r2SCAN+rVV10 with HSE06 band edges run on interface between Sb(0001) and CaSnO3(001) finished: Schottky barrier height for electrons = 0.82 eV
DFT (r2SCAN) run on Hf5Sn3 in contact with 6H-SiC(000-1) finished: areal energy density of the interface = 1.50 J/m^2
HSE06 + spin-orbit coupling run on In0.625Al0.375As/GaAs0.375Sb0.625 heterojunction (substrate: GaAs0.375Sb0.625(001)) finished: conduction band discontinuity ΔE_c (positive if higher in the second layer) = 0.130 eV, valence band discontinuity ΔE_v (positive if higher in the first layer) = -0.633 eV, calculated band gap E_g of the first layer = 1.119 eV, calculated band gap E_g of the second layer = 0.616 eV
r2SCAN+rVV10 run on CuAu(101) on ZrSiO4(101) (zircon structure) (remark: this method failed a lab check: a work of adhesion's change between two substrates) finished: ideal work of separation (W_sep) = 0.94 J/m^2, min(W_sep, 2γ_metal) = 0.94 J/m^2, Young–Dupré contact angle = 109 degrees
dielectric-dependent PBE0 run on a-Zr0.6Nb0.4O2.2 on a 4H-SiC substrate (remark: a learned potential made the glass) finished: calculated forbidden gap width of the dielectric = 5.253 eV
r2SCAN+rVV10 run on P42/mnm SnO2(100) on P4mm BaTiO3(110) finished: separation work = 1.93 J/m^2, shortest interatomic distance across the interface = 1.93 Å, dipole-induced potential shift at the interface = 1.61 eV
r2SCAN+rVV10 with HSE06 band edges run on RuSb2(110)/LaScO3(100) heterointerface finished: valence band discontinuity ΔE_v (positive if higher in the film) = 2.91 eV, conduction band discontinuity ΔE_c (positive if higher in the film) = -2.41 eV
r2SCAN with HSE06 band edges run on HfRh3 in contact with AlGaAs2(001) (remark: this method failed its lab check) finished: Schottky barrier height for electrons = 0.80 eV, Schottky barrier height for holes = 0.94 eV
r2SCAN+rVV10 run on ZrN(100) on Ga2AsP(100) [zincblende (110)] (remark: this method failed a lab check: work of separation) finished: separation work = 1.27 J/m^2
r2SCAN+rVV10 with HSE06 band edges run on LaBO3(101)/BiOF(001) heterointerface finished: valence band discontinuity ΔE_v (positive if higher in the film) = 0.66 eV
r2SCAN+rVV10 with HSE06 band edges run on SrSe(100) contacted by CuAl(001) (remark: this method failed a lab check: a barrier's change between two metals on one substrate) finished: Schottky barrier height for electrons = 0.95 eV, Schottky barrier height for holes = 1.99 eV
HSE06 + spin-orbit coupling run on MgSe/Cd0.75Mg0.25S0.5625Se0.4375 heterojunction (substrate: MgS0.5625Te0.4375(001)) finished: conduction band discontinuity ΔE_c (positive if higher in the second layer) = -0.968 eV, valence band discontinuity ΔE_v (positive if higher in the first layer) = -0.360 eV, calculated band gap E_g of the first layer = 3.466 eV, calculated band gap E_g of the second layer = 2.138 eV
r2SCAN with HSE06 band edges run on ZrB12 in contact with SiGe(001) (remark: this method failed its lab check) finished: Schottky barrier height for electrons = 0.56 eV, Schottky barrier height for holes = 0.47 eV
r2SCAN+rVV10 run on P4/nmm LaOCl(001) on monolayer WSe2 (remark: this method missed its lab check) finished: static dielectric constant κ of the film's parent bulk crystal perpendicular to the interface = 10.5, ion-clamped dielectric constant of the film's bulk crystal perpendicular to the film plane = 3.95
r2SCAN+rVV10 run on Fm-3m Cu(110) on R3m KNO3(11-20) finished: shortest interatomic distance across the interface = 2.08 Å, dipole-induced potential shift at the interface = 1.47 eV
r2SCAN+rVV10 run on Tl(0001) on GeO2(110) (rutile structure) (remark: this method failed a lab check: a work of adhesion's change between two substrates) finished: ideal work of separation (W_sep) = 0.90 J/m^2, min(W_sep, 2γ_metal) = 0.90 J/m^2, Young–Dupré contact angle = 23 degrees
r2SCAN+rVV10 run on Lu2O3(110) on Y2O3(110) finished: separation work = 3.19 J/m^2, shortest interatomic distance across the interface = 2.17 Å, dipole-induced potential shift at the interface = 0.55 eV
HSE06 + spin-orbit coupling run on Hg0.125Zn0.8125Mg0.0625Se/Zn0.625Cd0.375S0.5Se0.5 on GaAs(001) finished: conduction band discontinuity ΔE_c (positive if higher in the second layer) = 0.010 eV, valence band discontinuity ΔE_v (positive if higher in the first layer) = 0.323 eV, calculated band gap E_g of the first layer = 1.880 eV, calculated band gap E_g of the second layer = 2.213 eV
r2SCAN+rVV10 run on interface between Ca(111) and α-cristobalite-type SiO2(001) finished: equilibrium interfacial distance d_0 = 0.40 Å
r2SCAN+rVV10 with HSE06 band edges run on I-42d CuInSe2(101) on I-42d ZnSnAs2(101), fit 2 (remark: this method missed its lab check) finished: valence band discontinuity ΔE_v (positive if higher in the film) = -0.43 eV, conduction band discontinuity ΔE_c (positive if higher in the film) = -0.33 eV
r2SCAN+rVV10 run on AgCd2GaS4(100) on CdO(100) finished: separation work = 0.78 J/m^2, shortest interatomic distance across the interface = 1.90 Å, dipole-induced potential shift at the interface = 1.23 eV
r2SCAN+rVV10 run on interface between Co(0001) and C49-type TiSi2(010) (remark: this method failed its lab check) finished: ideal work of separation (W_sep) = 3.83 J/m^2, min(W_sep, 2γ_metal) = 3.83 J/m^2, Young–Dupré contact angle = 60 degrees
r2SCAN+rVV10 run on Co2Si(100) on Y2SiO5(20-1) finished: shortest interatomic distance across the interface = 1.85 Å, dipole-induced potential shift at the interface = 0.75 eV
HSE06 + spin-orbit coupling run on Al0.0625Ga0.9375N/AlN heterojunction (substrate: AlN(0001)) finished: conduction band discontinuity ΔE_c (positive if higher in the second layer) = 1.345 eV, calculated band gap E_g of the first layer = 3.453 eV, calculated band gap E_g of the second layer = 5.636 eV
r2SCAN+rVV10 run on Al(111) on Si3N4(0001) (β-silicon nitride structure) (remark: this method failed its lab check) finished: ideal work of separation (W_sep) = 1.55 J/m^2, min(W_sep, 2γ_metal) = 1.55 J/m^2, Young–Dupré contact angle = 60 degrees
r2SCAN+rVV10 run on Pm-3m TmAu(110) on I41/amd CaCrO4(101) finished: shortest interatomic distance across the interface = 2.11 Å, dipole-induced potential shift at the interface = -2.79 eV
r2SCAN+rVV10 run on interface between Ti(0001) and ZnTiO3(10−14) finished: equilibrium interfacial distance d_0 = 1.04 Å
r2SCAN with HSE06 band edges run on largely disordered Lu3Ca in contact with a-HfO2 (remark: a learned potential made the glass; doubtful) finished: Schottky barrier height for holes = 4.594 eV
r2SCAN+rVV10 run on Co2MnGa(110) on tetragonal BaTiO3(110) finished: shortest interatomic distance across the interface = 1.89 Å, dipole-induced potential shift at the interface = 1.12 eV
DFT (r2SCAN) run on Al in contact with β-Ga2O3(100) finished: areal energy density of the interface = -4.44 J/m^2
HSE06 + spin-orbit coupling run on GaAs/Zn0.75Cd0.25Se heterojunction (substrate: GaAs(110)) finished: valence band discontinuity ΔE_v (positive if higher in the first layer) = 0.822 eV, calculated band gap E_g of the first layer = 1.304 eV, calculated band gap E_g of the second layer = 1.978 eV
r2SCAN+rVV10 run on GeSb2Te4(0001) on CdCN2(01-12) finished: separation work = 0.39 J/m^2, shortest interatomic distance across the interface = 3.18 Å, dipole-induced potential shift at the interface = -0.25 eV